Ba$_{4}$Ca$_{2}$FeRuSe$_{12}$ (#12) | r²SCAN (remark: doubtful: it includes the strain energy of another functional's geometry) | Ba$_{2}$CaRuSe$_{6}$–Ba$_{2}$CaFeSe$_{6}$ mixing energy (I4/m endmembers as reference) -2.631 meV per atom